Simulation summary

According to ωB97X-D3(BJ), gaseous In(N(CH3)2)Cl2 has a dipole moment of 2.94 D.
According to optB88-vdW//r²SCAN+rVV10, GeH4 adsorbed on dried amorphous SiO2, with strained, exposed Si and 1.4 free OH per nm² (1.45 nm² cell) (remark: not checked against measurements; one patch of a glass that a learned potential made; the slab has a lower form) has a molecular adsorption energy (negative if bound) of -0.42 eV.
According to r2SCAN, a regular Si-O bond near the interface of HfO2/SiO2 on Si(001) (1.7 Å into the amorphous SiO2 from interface 1, the upper (001) face of Si against SiO2, total charge 0, reaction: among the atoms of Si-O + H2, a step that breaks Hf-H and H-H and forms O-H and Si-H) (remark: one path at one site in one model; a more direct path may be much lower; not checked against measurements) has a forward barrier of 2.99 eV and a reverse barrier of 0.96 eV.
According to r²SCAN-D4/SMD//B3LYP-D4, Si(OH)2F-OSi(OH)3 + NH4⁺/F⁻ (aqueous Si–O cleavage, SiO2 cluster model) (associative mechanism, 3 additional explicit waters, preformed etchant complex at 1 mol/L) (remark: this method missed its lab check) has a Gibbs energy barrier at 25 °C (largest rise from the reactants or any minimum reached first) of 57.8 kJ/mol and a log10 of the Eyring rate per bond in s⁻¹ (25 °C, 1 mol/L of preassociated etchant) of 2.7.
At the LDA level, the rutile phase of TiO2 ((001) layer locked in plane to the RhO2 lattice, P42/mnm space group, parent rutile cell with b ≥ a) (remark: the same calculation in r2SCAN+rVV10 missed its lab check; r2SCAN+rVV10 missed a lab check of how strain shifts anatase's soft mode; undoped rutile TiO2 comes out much too soft) shows a soft-mode frequency along a of 151 cm-1, a soft-mode frequency along b of 151 cm-1, a soft-mode frequency along c of 159 cm-1, a soft-mode share of the ionic permittivity along a of 0.94, a soft-mode share of the ionic permittivity along b of 0.94 and a soft-mode share of the ionic permittivity along c of 1.
According to LDA, wurtzite AlN co-doped with Mg (25% of cation sites) and Ta (12.5% of cation sites) ((0001)-oriented film at -1% biaxial strain, single Al30Mg12Ta6N48 special quasirandom structure) (remark: the same calculation in r2SCAN+rVV10 missed its lab check) has an optical permittivity perpendicular to c of 5.12 and an optical permittivity along c of 5.55.
At the HSE06-D3(BJ)//r²SCAN+rVV10 level, an inhibitor layer of (dimethylamino)trimethylsilane (bound by SiMe3(NMe2) + H* → SiC3H9* + C2H7N) on H-terminated Ge(100)-(2×1), one H per surface dimer atom (A = 1.28 nm² per cell) (remark: r2SCAN+rVV10 missed its lab check on layers' densities and losses; this layer may not form) shows a reaction energy per added molecule (from 0 to 0.8 per nm²) of -0.35 eV, a reaction energy per added molecule (from 0.8 to 1.6 per nm²) of -0.38 eV and a reaction energy per added molecule (from 1.6 to 2.3 per nm²) of -0.04 eV.
According to r²SCAN+rVV10, single K atom on free-standing graphene with a six-atom vacancy (one ring removed) whose 6 edge atoms are each terminated by one F (remark: not checked against measurements) has a barrier to pass through the sheet from where it lands of 2.00 eV.